* orthorhombic CoNi₂B₃ [Amm2], biaxially strained by +1% in the (001) plane: PBE d_max from Co to its first coordination shell 2.182 Å, strain along the (001) plane normal -0.743 %
* trigonal GeHfCSn [P3m1]: PBEsol+SOC density of electronic states g(E) within roughly 0.2 eV on either side of the Fermi level 0.479 states/eV per atom, ⟨vF⟩ 3.719 10⁵ m/s